Computed values

Q: What does transition-state theory on HSE06-D3(BJ)//r2SCAN+rVV10 give for the reaction O-H* + Hf(MeCp)2Me2 → O-Hf(MeCp)Me2* + MeCpH (Hf(MeCp)2Me2 = dimethylbis(methylcyclopentadienyl)hafnium) at a full inhibitor layer of acetylacetone (enol) (bound by Hacac + OH* → C5H7O2* + H2O; 3.3 per nm²), less one molecule per cell, on a-HfO$_{2}$ (6.7 OH/nm²) (1.19 nm² periodic slab, gas held at 10 Pa) (remark: not checked against measurements; from a constrained structure, not a true saddle; one patch of a glass that a learned potential made; the final products' energy is unknown; with estimated vibrations)?
A: The log10 of the net rate per site in s⁻¹ at 150 °C, ignoring competing reactions is -41.2, the log10 of the net rate per site in s⁻¹ at 250 °C, ignoring competing reactions is -33.9 and the log10 of the net rate per site in s⁻¹ at 350 °C, ignoring competing reactions is -28.8.